Calculated properties

formula; system; method; remark; electron affinity [eV]
Bi3SbSe6; 2D form, uniaxial ΔL/L0 = +2% along the in-plane direction orthogonal to a shortest lattice vector; rSCAN; doubtful; 5.14
InSbSeTe2; 2D form, isotropic in-plane strain of -1%; LDA; doubtful; 5.10
Sc2Te3; sheet; PBEsol; -; 4.83
MoO3; 2D form, isotropic in-plane strain of +0.8%; revPBE; -; 6.42
W3S4Se2; sheet; HSE06; doubtful; 3.94
ReNbS2Te2; sheet, +1.2% biaxial strain in its plane; PBE; doubtful; 3.60
GeSb2Se2Te2; 2D form, isotropic in-plane strain of -0.75%; TPSS; doubtful; 5.10
ZnSn2O3; 2D form; HSE06; -; 2.52